OH-terminated α-cristobalite SiO₂(101) with 4.9 single Si-OH groups per nm², loss peak (mostly the bend of CH bonded to two C and Hf) in the infrared difference spectrum (after less before, reacting groups only, field normal to the surface, 20 cm-1 line width) of the step O-Hf(C5H5)(NMe2)(OH)* + H2O → O-Hf(C5H5)(OH)2* + HNMe2 (earlier: HfCp(NMe2)3 binds at O-H and loses NMe2 as HNMe2, then H2O replaces the grafted group's NMe2 with OH, releasing HNMe2), computational cell 1.6 nm² in area; r²SCAN+rVV10 (remark: such values missed their lab check in r2SCAN+rVV10; the product may have lower forms); ω_harm: 1466 1/cm
chlorinated monoclinic HfO₂(-111) (2.3 terminal Cl nm⁻², 6.9 bridging Cl nm⁻²), recoil ejection of Cl from the surface, Cl knocked outward at 0° to the surface normal, starting 0.47 Å below the highest atom, 3 Cl-Hf bonds to the substrate, 1.31 nm² supercell at 0 K; r²SCAN molecular dynamics (remark: not checked against measurements; the fragment may still share charge with the slab where its flight was stopped); estimated outward kinetic energy of the ejected Cl atom after a recoil of 5.999 eV: 0.15 eV